With r²SCAN, we obtain for an O atom (of a hydroxyl; neighbours Zn at 1.94 Å (which has 4 O), Zn at 2.03 Å (4 O), Zn at 2.26 Å (4 O); H at 0.983 Å; 0.98 Å from the defect) at interstitial H (charge +1; as a hydroxyl; nearest metals Zn at 2.2 Å, Zn at 2.4 Å, Zn at 2.4 Å, Zn at 2.7 Å and In at 2.7 Å) in amorphous In-Zn-O with In:Zn = 1:5 (remark: such values missed their lab check; a learned potential made the glass; includes a lasting rearrangement of the glass; the sign means little, as η is near 1) a quadrupole coupling C_Q of ¹⁷O of 4.59 MHz and a field-gradient asymmetry η of 0.85.
Calculations on an O atom (bonded to 1 Ga and 3 Zn at 1.82 to 2.41 Å) in a-InGaZnO (In:Ga:Zn = 1:3:6) (no defects, quench #8) with LAK on r2SCAN geometries (remark: such values missed their lab check; a learned potential made the glass) yield a quadrupole coupling C_Q of ¹⁷O of 3.35 MHz.
Calculations on an O atom (bonded to 2 In and 2 Ga; 3.85 Å from the defect) at an O vacancy holding two H (charge 0; as two H on metals; the missing O was bonded to 3 In and 1 Ga; nearest metals In at 2.1 Å, Ga at 2.2 Å, In at 2.4 Å, In at 2.4 Å and Ga at 3.7 Å) in a-InGaZnO (In:Ga:Zn = 3:2:1) with HSE06 on r2SCAN geometries (remark: such values missed their lab check; a learned potential made the glass) yield a quadrupole coupling C_Q of ¹⁷O of -1.24 MHz.
Calculations on an O atom (bonded to 2 In and 2 Ga; 3.86 Å from the defect) at an O vacancy (charge +2; the missing O was bonded to 4 In; nearest metals In at 2.3 Å, In at 2.4 Å, In at 2.5 Å, In at 2.6 Å and Ga at 3.5 Å) in amorphous In-Ga-Zn oxide (In:Ga:Zn = 3:1:2) with HSE06 on r2SCAN geometries (remark: such values missed their lab check; a learned potential made the glass) yield a quadrupole coupling C_Q of ¹⁷O of 4.00 MHz.
With r²SCAN, we obtain for an O atom (bonded to 2 Ga and 1 Zn; 3.91 Å from the defect) at an O vacancy (charge +2; the missing O was bonded to 3 Zn; nearest metals Zn at 2.1 Å, Zn at 2.7 Å, Zn at 2.7 Å, Ga at 3.2 Å and Zn at 3.3 Å) in amorphous Ga-Zn-O with Ga:Zn = 1:2 (remark: such values missed their lab check; a learned potential made the glass; includes a lasting rearrangement of the glass) a quadrupole coupling C_Q of ¹⁷O of 5.27 MHz and a field-gradient asymmetry η of 0.47.
Calculations on an O atom (bonded to 3 In and 1 Ga; 3.60 Å from the defect) at an O vacancy holding one H (charge -1; as H on metal; the missing O was bonded to 3 Ga; nearest metals Ga at 1.9 Å, Ga at 2.2 Å, Ga at 2.5 Å, Ga at 2.5 Å and Ga at 2.9 Å) in amorphous In-Ga-O with In:Ga = 1:2 with LAK on r2SCAN geometries (remark: such values missed their lab check; a learned potential made the glass; metals trap two of the electrons, and in HSE06 such forms are almost never as stable as charge +1; includes a lasting rearrangement of the glass) yield a quadrupole coupling C_Q of ¹⁷O of 2.66 MHz.
Calculations on an O atom (bonded to 3 In and 1 Ga; 3.41 Å from the defect) at an O vacancy (charge +2; the missing O was bonded to 1 In and 2 Ga; nearest metals In at 2.3 Å, Ga at 2.5 Å, Ga at 2.9 Å, Ga at 3.1 Å and Ga at 3.3 Å) in amorphous In-Ga-O with In:Ga = 1:5 with LAK on r2SCAN geometries (remark: such values missed their lab check; a learned potential made the glass; includes a lasting rearrangement of the glass) yield a quadrupole coupling C_Q of ¹⁷O of 1.80 MHz.
Calculations on an O atom (bonded to 3 Ga and 1 Zn; 3.56 Å from the defect) at an O vacancy holding two H (charge +2; as one H on metal and a hydroxyl; the missing O was bonded to 3 Ga and 1 Zn; nearest metals Ga at 1.8 Å, Ga at 2.0 Å, Ga at 2.4 Å, Zn at 2.7 Å and Ga at 3.5 Å) in a-InGaZnO (In:Ga:Zn = 1:4:1) with r²SCAN (remark: such values missed their lab check; a learned potential made the glass) yield a quadrupole coupling C_Q of ¹⁷O of -2.57 MHz and a field-gradient asymmetry η of 0.83.
With LAK on r2SCAN geometries, we obtain for an O atom (bonded to 3 In and 1 Zn at 1.94 to 2.22 Å) in a-InGaZnO (In:Ga:Zn = 4:1:1) (no defects, quench #5) (remark: such values missed their lab check; a learned potential made the glass; the sign means little, as η is near 1) a quadrupole coupling C_Q of ¹⁷O of -1.24 MHz.
With r²SCAN, we obtain for an O atom (bonded to 3 In and 1 Zn; 3.76 Å from the defect) at an O vacancy with one H 3.4 Å away (charge -1; as H on metal; the missing O was bonded to 3 In and 1 Zn; the metals nearest to the vacant site are Zn at 1.6 Å, In at 1.9 Å, In at 1.9 Å, In at 2.8 Å and In at 3.4 Å) in amorphous In-Zn-O with In:Zn = 1:1 (remark: such values missed their lab check; a learned potential made the glass; it may ionize in a larger cell; metals trap two of the electrons, and in HSE06 such forms are almost never as stable as charge +1) a quadrupole coupling C_Q of ¹⁷O of -1.78 MHz and a field-gradient asymmetry η of 0.42.
Calculations on an O atom (bonded to 2 In and 1 Zn; 3.09 Å from the defect) at an O vacancy with one H 3.7 Å away (charge -1; as H on metal; the missing O was bonded to 4 Zn; the metals nearest to the vacant site are Zn at 1.3 Å, Zn at 1.7 Å, Zn at 1.7 Å, Zn at 2.8 Å and In at 3.3 Å) in amorphous In-Zn-O with In:Zn = 1:3 with HSE06 on r2SCAN geometries (remark: such values missed their lab check; a learned potential made the glass; it may ionize in a larger cell; metals trap two of the electrons, and in HSE06 such forms are almost never as stable as charge +1; includes a lasting rearrangement of the glass) yield a quadrupole coupling C_Q of ¹⁷O of 4.24 MHz.
Calculations on an O atom (bonded to 1 Ga and 3 Zn; 3.04 Å from the defect) at an O vacancy (charge 0; the missing O was bonded to 1 Ga and 2 Zn; nearest metals Zn at 1.4 Å, Ga at 1.7 Å, Zn at 1.9 Å, Ga at 3.1 Å and Ga at 3.4 Å) in amorphous Ga-Zn-O with Ga:Zn = 1:1 with HSE06 on r2SCAN geometries (remark: such values missed their lab check; a learned potential made the glass) yield a quadrupole coupling C_Q of ¹⁷O of 3.12 MHz.
With LAK on r2SCAN geometries, we obtain for an O atom (bonded to 3 In at 2.06 to 2.11 Å) in amorphous In-Ga-Zn oxide (In:Ga:Zn = 10:1:1) (defect-free, quenched sample 7) (remark: such values missed their lab check; a learned potential made the glass) a quadrupole coupling C_Q of ¹⁷O of 3.15 MHz.
With HSE06 on r2SCAN geometries, we obtain for an O atom (bonded to 1 In and 2 Ga; 3.89 Å from the defect) at an O vacancy holding one H (charge -1; as H on metal; the missing O was bonded to 2 Ga and 1 Zn; nearest metals Ga at 1.6 Å, Zn at 1.7 Å, Ga at 1.9 Å, Ga at 2.9 Å and Zn at 3.4 Å) in a-InGaZnO (In:Ga:Zn = 1:3:2) (remark: such values missed their lab check; a learned potential made the glass; it may ionize in a larger cell; metals trap two of the electrons, and in HSE06 such forms are almost never as stable as charge +1) a quadrupole coupling C_Q of ¹⁷O of -3.73 MHz.
With HSE06 on r2SCAN geometries, we obtain for an O atom (bonded to 1 In and 3 Zn; 2.93 Å from the defect) at interstitial H (charge -1; as a hydroxyl; nearest metals Zn at 2.6 Å, In at 2.7 Å, Ga at 2.8 Å, In at 2.9 Å and In at 2.9 Å) in amorphous In-Ga-Zn oxide (In:Ga:Zn = 5:1:6) (remark: such values missed their lab check; a learned potential made the glass; it may ionize in a larger cell; metals trap two of the electrons, and in HSE06 such forms are almost never as stable as charge +1) a quadrupole coupling C_Q of ¹⁷O of 1.34 MHz.
Calculations on an O atom (bonded to 2 In and 1 Ga; 3.46 Å from the defect) at interstitial H (charge -1; as H on metal; nearest metals Ga at 1.6 Å, In at 2.5 Å, In at 2.8 Å, In at 3.0 Å and Ga at 3.2 Å) in amorphous In-Ga-O with In:Ga = 2:1 with LAK on r2SCAN geometries (remark: such values missed their lab check; a learned potential made the glass; usually not the lowest form at this charge) yield a quadrupole coupling C_Q of ¹⁷O of 3.43 MHz.
With LAK on r2SCAN geometries, we obtain for an O atom (bonded to 1 In and 2 Ga; 2.69 Å from the defect) at interstitial H (charge +1; as a hydroxyl; nearest metals Zn at 2.4 Å, Zn at 2.4 Å, In at 2.5 Å, In at 2.6 Å and Ga at 2.7 Å) in amorphous In-Ga-Zn oxide (In:Ga:Zn = 2:1:2) (remark: such values missed their lab check; a learned potential made the glass) a quadrupole coupling C_Q of ¹⁷O of 4.46 MHz.
With LAK on r2SCAN geometries, we obtain for an O atom (bonded to 1 In and 2 Ga; to 2 In and 2 Ga without the defect; 3.39 Å from the defect) at interstitial H (charge +1; as a hydroxyl; nearest metals Ga at 2.3 Å, In at 2.6 Å, In at 2.7 Å, In at 2.9 Å and In at 2.9 Å) in a-InGaZnO (In:Ga:Zn = 2:3:1) (remark: such values missed their lab check; a learned potential made the glass; the sign means little, as η is near 1) a quadrupole coupling C_Q of ¹⁷O of -4.12 MHz.
With r²SCAN, we obtain for an O atom (bonded to 1 Ga and 3 Zn; 3.41 Å from the defect) at an O vacancy (charge 0; the missing O was bonded to 2 Ga and 1 Zn; nearest metals Ga at 1.6 Å, Ga at 1.8 Å, Zn at 2.5 Å, Zn at 3.0 Å and Zn at 3.4 Å) in amorphous Ga-Zn oxide (Ga:Zn = 1:5) (remark: such values missed their lab check; a learned potential made the glass) a quadrupole coupling C_Q of ¹⁷O of 2.82 MHz and a field-gradient asymmetry η of 0.76.
Calculations on an O atom (bonded to 1 In and 2 Ga; 2.70 Å from the defect) at interstitial H (charge -1; as H on metal; nearest metals In at 1.8 Å, Zn at 2.5 Å, Ga at 2.9 Å, In at 3.1 Å and Ga at 3.1 Å) in amorphous InGaZnO4 (cooled at 3 K/ps) with LAK on r2SCAN geometries (remark: such values missed their lab check; a learned potential made the glass; usually not the lowest form at this charge; includes a lasting rearrangement of the glass) yield a quadrupole coupling C_Q of ¹⁷O of 4.72 MHz.
Calculations on an O atom (bonded to 1 Ga and 2 Zn at 1.81 to 2.01 Å) in amorphous Ga-Zn-O with Ga:Zn = 2:1 (no defects, quench #4) with LAK on r2SCAN geometries (remark: such values missed their lab check; a learned potential made the glass) yield a quadrupole coupling C_Q of ¹⁷O of 5.14 MHz.
Calculations on an O atom (bonded to 2 Ga and 1 Zn; 3.97 Å from the defect) at an O vacancy holding one H (charge +1; as H on metal; the missing O was bonded to 1 Ga and 3 Zn; nearest metals Zn at 1.8 Å, Zn at 2.0 Å, Zn at 2.3 Å, Ga at 2.9 Å and Zn at 3.4 Å) in a-InGaZnO (In:Ga:Zn = 2:1:3) with LAK on r2SCAN geometries (remark: such values missed their lab check; a learned potential made the glass) yield a quadrupole coupling C_Q of ¹⁷O of 4.56 MHz.
With LAK on r2SCAN geometries, we obtain for an O atom (bonded to 3 Ga; 3.20 Å from the defect) at interstitial H (charge +1; as a hydroxyl; nearest metals Ga at 2.4 Å, Ga at 2.4 Å, Ga at 2.5 Å, Ga at 2.9 Å and Zn at 3.1 Å) in amorphous Ga-Zn oxide (Ga:Zn = 5:1) (remark: such values missed their lab check; a learned potential made the glass) a quadrupole coupling C_Q of ¹⁷O of 5.28 MHz.
With HSE06 on r2SCAN geometries, we obtain for an O atom (bonded to 2 In and 1 Zn; to 3 In and 1 Zn without the defect; 2.86 Å from the defect) at interstitial H (charge -1; as H on metal; nearest metals In at 1.8 Å, In at 1.9 Å, Zn at 2.9 Å, In at 3.0 Å and In at 3.2 Å) in amorphous In-Zn-O with In:Zn = 2:1 (remark: such values missed their lab check; a learned potential made the glass; usually not the lowest form at this charge) a quadrupole coupling C_Q of ¹⁷O of 3.84 MHz.